Computed values

| crystal | space group | method | result |
|---|---|---|---|
| Hf4ZnCu | P4/mmm | r2SCAN | ρ(300 K) 43 μΩ·cm |
| LaGeS | P4/nmm | HSE06 | mean atomic volume 24 Å³ per atom |
| Mg2HfO4 | Pbam | r2SCAN | ΔEf -3.2 eV per atom |
| K2AlInTe4 | I-42m | LDA | elastic tensor component C13 11.27 GPa; elastic tensor component C33 65.64 GPa; elastic tensor component C44 13.49 GPa; Hill-averaged Poisson ratio 0.246; longitudinal wave velocity of the polycrystalline aggregate 2.997 km s⁻¹; shear sound speed (polycrystalline) 1.740 km s⁻¹ |